DFT results

Calculations on Fe3Ni5 (R3m) with GGA-PBEsol yield a calculated band gap of 0.00 eV.
Calculations on a neutral vacant Ta site (Va_Ta) in Fe9NbTa2 (#166) (calculated in a cell of 36 atoms) with GGA-PBEsol yield a density of states within about 0.4 eV of the Fermi level of 1.189 states/eV per atom, a spin polarisation near the Fermi level of -6.71 %, a net spin moment of the cell of 28.08 μB and a largest spin moment on one atom of 1.535 μB.
With HSE, we obtain for an AlAu3Mn2(110) slab (#99) (4.8 Å thin film) a magnetic moment of 1.50 μB per atom.
Calculations on Zn2Ca3As4 (#12) with HSE (remark: doubtful: it includes the strain energy of another functional's geometry) yield a formation energy of -0.94 eV per atom.
Calculations on La2Mg2Sb2N (#139) with r²SCAN yield a density of states within about 0.4 eV of the Fermi level of 0.335 states/eV per atom.
Calculations on a Pb dopant on an Al site (Pb_Al) (site 1 of 2) in Al2InAs3 (#9) (site fraction 1/12) with GGA-PBEsol (remark: doubtful) yield a substitution energy of 1.80 eV.
With LAK, we obtain for a Fe dopant on a Co site (Fe_Co) in Co2TiP2 (#164) (doped with 16.7% iron) a density of states within about 0.4 eV of the Fermi level of 0.704 states/eV per atom.
Calculations on a Zn3SeTe2(10-10) slab (#186) (7.2 Å thin film) with r²SCAN yield an electron affinity of 3.50 eV.
Calculations on AlPtZr (#189) with PBEsol+SOC yield a formation energy of -1.06 eV per atom.
With r2SCAN+rVV10, we obtain for an UNa4O5(001) slab (#87) (9.2 Å thin film) a surface energy of 0.71 J/m².
Calculations on the (010) surface of AgZnGaSe3 (Cm) (10.0 Å film) with PBEsol+D3(BJ) (remark: doubtful: it includes the strain energy of another functional's geometry) yield a surface energy of 0.64 J/m².
Calculations on a 2D form of MgI2 (#166) (1-layer) with HSE06+D3 yield a cleavage energy of 0.13 J/m².
With GGA-PBEsol, we obtain for Al4GaInP2Sb4 (#8) a Vickers hardness (empirical estimate) of 4.827 GPa, a longitudinal speed of sound in a polycrystal of 4.836 km/s, a transverse speed of sound in a polycrystal of 2.706 km/s and an elastic Debye temperature of 300.1 K.
With HISS, we obtain for the (100) surface of Sr5N2S2 (C2/m) (11.3 Å film) a calculated smallest direct gap of 2.125 eV.
With DFT-LDA, we obtain for Hf2ZrSeTe5 (P3m1) (remark: doubtful: it includes the strain energy of another functional's geometry) a formation energy of -0.90 eV per atom.
Calculations on La2Ni3PtSi4 (P-4m2) with GGA-PBEsol yield a volume of 16.1 Å³ per atom.